Simulation summary

trigonal Eu₂O₂(CN₂) [P-3m1] by r2SCAN meta-GGA → plasma frequency ωp 0.33 eV, root-mean-square Fermi velocity 0.61 ×10⁵ m/s, ρ0 × λ 331 ×10⁻¹⁶ Ω m², lowest Drude plasma frequency 0.20 eV, Drude plasma energy (maximum over directions) 0.38 eV, ρλ along the most favorable axis 258 ×10⁻¹⁶ Ω m²
monoclinic Sc₅Te [Cm] by r2SCAN meta-GGA → net spin moment μS from a spin-orbit calculation 0.06 μB per formula unit
tetragonal ordered FeRu₂Ga₀.₅Al₀.₅ [P4/mmm] by r2SCAN meta-GGA → Fe 3d electron count per atom (filled states) 6.4, normalized first moment of the occupied Fe 3d projected density of states about EF -3.63 eV, Ru 4d electron count per atom (filled states) 7.5, normalized first moment of the occupied Ru 4d projected density of states about EF -2.55 eV, Ga 4s electron count per atom (filled states) 1.1, normalized first moment of the occupied Ga 4s projected density of states about EF -7.40 eV
CuCo2FeCr8S16 [R3m] by HSE06 hybrid DFT → theoretical band gap 1.07 eV
monoclinic Zr₂₀Ge₁₃ [P2/m] by r2SCAN meta-GGA → plasma frequency ωp 2.23 eV, root-mean-square Fermi velocity 2.84 ×10⁵ m/s, ρ0 × λ 30.6 ×10⁻¹⁶ Ω m², lowest Drude plasma frequency 1.73 eV, Drude plasma energy (maximum over directions) 2.96 eV, ρλ along the most favorable axis 19.4 ×10⁻¹⁶ Ω m²
trigonal ordered CsDySe₁.₅S₀.₅ [P3m1] by r²SCAN+rVV10 (remark: 4f levels left out) → distance to the convex hull 4 meV atom⁻¹, mass density 5.79 g/cm^3
LiVSeS [P63mc] by r2SCAN meta-GGA → formation energy per atom -1.22 eV/atom
La3Fe2B2N3 [I4/mmm] by r2SCAN meta-GGA → magnetization M 0.30 μB/atom